formula, case, theory, mean Ir-F bond length between added atoms and substrate [angstrom]
fcc Ir(100) slab with one F adsorbate atom per surface supercell, slab supercell with a 118 Å² surface area per side, r2SCAN meta-GGA, 2.11